LiAgSe in P4/nmm; r²SCAN with spin-orbit coupling; signed inversion gap at the r2SCAN level (positive if normal, negative if inverted): 1.03 eV
Ta5NbRe4 in P4/mmm, (110) surface; r²SCAN; γ_surf: 3.24 J/m²
Tl4Ge8S3 in R-3m; r²SCAN+rVV10; calculated band gap: 0.36 eV
SnSe2 in Fd-3m; r²SCAN; calculated density: 5.62 g/cm³; formation energy ΔE_cp relative to the most competing phases: 6 meV per atom; crystal binding energy relative to isolated atoms: 3.19 eV per atom; vs experiment: SnSe2 (P-3m1): cohesive energy 3.03 eV per atom (heats of formation); SnSe2 (trigonal, P-3m1): density 6.01 g/cm³